Simulation summary

compound & symmetry & theory & ratio of the highest to the lowest resistivity by direction & phonon-limited resistivity at 300 K along the best direction [μΩ cm] & resistivity at 300 K of a square wire 8 nm wide [μΩ cm] & Drude lifetime of the electrons at 300 K [fs] & plasma energy in PBEsol [eV] & phonon-limited resistivity at 77 K by Ziman's formula [μΩ cm] \\
\hline
La3SnN & Pm-3m & DFT (PBEsol) & 1.00 & 39.81 & 52.0 & 7.3 & 4.11 & 7.56 \\